Calculations on rhombohedral In [R-3m] with DFT (r2SCAN) yield a colour CIELAB (L*) of 93, a colour CIELAB (a*) of -5, a colour CIELAB (b*) of 1 and a colour CIELAB (C*) of 5.
Calculations on Sc4Ni3Ga16 [P4/mmm] with DFT (r2SCAN) yield a colour CIELAB (L*) of 82, a colour CIELAB (a*) of 0.00, a colour CIELAB (b*) of -1 and a colour CIELAB (C*) of 1.
With DFT (r2SCAN), we obtain for tetragonal ZrTaSb [I4/mmm] a colour CIELAB (L*) of 78, a colour CIELAB (a*) of 1, a colour CIELAB (b*) of 4 and a colour CIELAB (C*) of 4.
With DFT (r2SCAN), we obtain for hexagonal Mg4Pt2AlSi [P-6m2] a colour CIELAB (L*) of 77, a colour CIELAB (a*) of 0.00, a colour CIELAB (b*) of 6 and a colour CIELAB (C*) of 6.
Calculations on monoclinic Ba3Pd2Ag4 [C2/m] with DFT (r2SCAN) yield a colour CIELAB (L*) of 74, a colour CIELAB (a*) of 1, a colour CIELAB (b*) of 5 and a colour CIELAB (C*) of 5.
With DFT (r2SCAN), we obtain for orthorhombic ThCoC2 [Amm2] a colour CIELAB (L*) of 73, a colour CIELAB (a*) of 0.00, a colour CIELAB (b*) of 2 and a colour CIELAB (C*) of 2.
Calculations on orthorhombic Nb6WIr [Amm2] with DFT (r2SCAN) yield a colour CIELAB (L*) of 84, a colour CIELAB (a*) of 0.00, a colour CIELAB (b*) of 5 and a colour CIELAB (C*) of 5.
With DFT (r2SCAN), we obtain for ScAl2Si [I4/mmm] a colour CIELAB (L*) of 82, a colour CIELAB (a*) of 0.00, a colour CIELAB (b*) of -3 and a colour CIELAB (C*) of 3.
With DFT (r2SCAN), we obtain for Au4GaSb [P-1] a colour CIELAB (L*) of 90, a colour CIELAB (a*) of 0.00, a colour CIELAB (b*) of 2 and a colour CIELAB (C*) of 2.
Calculations on orthorhombic Mg5In2Ga2 [Cmce] with DFT (r2SCAN) yield a colour CIELAB (L*) of 91, a colour CIELAB (a*) of 0.00, a colour CIELAB (b*) of 0.00 and a colour CIELAB (C*) of 0.00.
Calculations on cubic HfGe [Fm-3m] with DFT (r2SCAN) yield a colour CIELAB (L*) of 75, a colour CIELAB (a*) of 0.00, a colour CIELAB (b*) of 0.00 and a colour CIELAB (C*) of 0.00.
With r2SCAN+U, we obtain for A-site-ordered perovskite CaCu3Fe4O12 [Im-3] a colour CIELAB (L*) of 59, a colour CIELAB (a*) of 2, a colour CIELAB (b*) of -2 and a colour CIELAB (C*) of 3.
Calculations on orthorhombic RuIr [Pmmn] with DFT (r2SCAN) yield a colour CIELAB (L*) of 86, a colour CIELAB (a*) of -2, a colour CIELAB (b*) of -4 and a colour CIELAB (C*) of 4.
With r2SCAN+rVV10, we obtain for 1T-CoTe2 a colour CIELAB (L*) of 79, a colour CIELAB (a*) of -4, a colour CIELAB (b*) of 3 and a colour CIELAB (C*) of 5.
Calculations on tetragonal ScRh4 [I4/m] with DFT (r2SCAN) yield a colour CIELAB (L*) of 87, a colour CIELAB (a*) of 1, a colour CIELAB (b*) of -2 and a colour CIELAB (C*) of 2.
Calculations on tetragonal CaLa2YCo [P4/mmm] with DFT (r2SCAN) yield a colour CIELAB (L*) of 78, a colour CIELAB (a*) of 0.00, a colour CIELAB (b*) of -2 and a colour CIELAB (C*) of 2.